Crystal	Space group	System	lab value	Method	Result
molybdenum ditelluride	P6₃mc	atomically thin sheet, 3-layer slab	MoTe2 (phase not stated): optical gap 1.1 eV (monolayer, direct gap)	HISS	calculated band-gap energy 1.46 eV
pentamolybdenum trisilicide	C2/c	hafnium incorporated on the molybdenum sublattice (15-fold site), 1 out of 20	-	HSE06	substitutional energy -0.72 eV
2H-silver	-	molybdenum on a lattice site, 1 out of 36	-	MACE-MPA-0 (machine-learned potential)	substitutional energy 2.64 eV
HgZnS2	Pna21	(010) surface, 15.9 Å film	-	PBEsol	E_vac − E_CBM 4.62 eV
Ni7 Pt3	Pmm2	-	-	LDA	electronic density of states near the Fermi level (within about 0.2 eV) 1.704 states/eV per atom; spin polarization near the Fermi level -60.14 %; largest local magnetic moment (spin contribution) 0.668 μ_B
ScPO4	Cmcm	-	ScPO4 (pretulite, I41/amd): density 3.71 g/cm³ (calculated from X-ray cell)	r2SCAN	unit cell dimension a 5.295 Å; lattice parameter b 8.002 Å; c lattice constant 6.687 Å; calculated density 3.280 g/cc; average distance from each atom to its closest neighbor 1.616 Å; mean bond length at the P site for 4-fold coordination 1.537 Å
PdAuAgCu	P4mm	(110) surface, 8.1 Å film	-	PBEsol	calculated band-gap energy 0.00 eV
Al3 Ge2 La3 Rh1	P31m	neutral germanium-site vacancy, 27-atom supercell	-	PBEsol	electronic density of states near the Fermi level (within about 0.4 eV) 0.555 states/eV per atom